[HSE12s] ScIr2Ga4 [R-3m]: atomic volume = 16.0 Å^3/atom